With HSE06 on r²SCAN geometries, we obtain for an H atom (neighbours In at 1.94 Å (which has 5 O), In at 2.08 Å (4 O); nearest O at 2.59 and 2.65 Å) at an O vacancy holding one H (charge 0; as H on metal; the missing O was bonded to 3 In; nearest metals In at 2.0 Å, In at 2.1 Å, Ga at 2.4 Å, In at 2.6 Å and Ga at 3.1 Å) in In-Ga-Zn oxide (amorphous, 2:3:1 metal atomic ratio) (remark: not checked against measurements; a learned potential made the glass; it may ionize in a larger cell; this form is never the stable one in HSE06) an isotropic hyperfine constant A<sub>iso</sub> of ¹H of 40 MHz, a weakest principal hyperfine coupling to the hydrogen-1 nucleus of 33.8 MHz, a ¹H A-tensor principal value (middle by absolute value) of 34.8 MHz and a largest-magnitude principal value of the ¹H hyperfine tensor of 51.4 MHz.

With rev-vdW-DF2, we obtain for the band of the C-H stretch of CH3 bonded to three Mo (the higher in wavenumber of 2 such; one mode per cell) at the reacting site after the step Pt(MeCp)Me3 → Pt(MeCp)Me2* + Me* on clean (110) surface of molybdenum (1.1 nm² cell) (remark: not checked against measurements; other bonds also changed, which the equation doesn't show; the product may have lower forms) an IR band intensity per simulation cell (electric field along the surface normal) of 0.1 km/mol.